crystal & symmetry & system & theory & net magnetic moment μ [μB/atom] \\
\hline
FeCoPt$_2$Ni$_3$ & P2/m & - & HSE06 & 1.20 \\
Ba$_2$AgSi & - & (11$\bar{2}$0)-cut slab, slab thickness of about 9 Å, indexed in the ordered cell, Ag atoms nearest the surface replaced with Cu & r2SCAN & 0.00 \\
HfCoNiIn & F$\bar{4}$3m & - & HSE06 & 0.50 \\
Mn$_2$FeCoC$_4$ & C2 & - & HSE06 & 0.67 \\
Fe$_5$Pt$_2$Pd$_2$Ni & P4mm & - & PBEsol & 1.62 \\
Fe$_2$CoPt$_2$Ni(110) surface & P4mm & 3.7 Å thick film & mTASK & 1.79 \\
GdPt$_2$In(10$\bar{1}$0) surface & P6$_3$/mmc & 3.9 Å thick film & PBEsol & 1.79 \\
Fe2Co2Ni5Au3 & Cm & - & PBEsol & 1.00 \\
MnFeAl$_2$ & - & (110)-cut slab, thickness ≈ 8 Å, Ru substituted for the outermost Fe & HSE06 & 1.23 \\
Hf$_5$MnSb$_2$(101) surface & I4/mcm & 9.8 Å thick film & r2SCAN & 0.18 \\
ε-iron monosilicide(001) surface & - & 4.4 Å thick film & r2SCAN & 1.08 \\
Mn2Ru4SbAs & P4/mmm & - & TM & 1.00 \\